DFT results

With DFT-PBEsol, we obtain for the (210) surface of VCr in Pm-3m (no spin) a surface energy of 3.51 J/m^2. With DFT-PBEsol, we obtain for YGa$_{2}$ in P6/mmm a computed band gap E$_{g}$ of 0.00 eV. In experiments on it, the band gap is 0 eV (C32, a metal, no gap). With DFT-r2SCAN, we obtain for MgTi$_{3}$N$_{4}$ in Pm$\bar{3}$m a volume per atom of 9.5 Å³/atom. With DFT-r2SCAN, we obtain for a neutral S vacancy in NaAsS2 in P21/c a change in total cell magnetization due to one vacancy of 0.00 μB.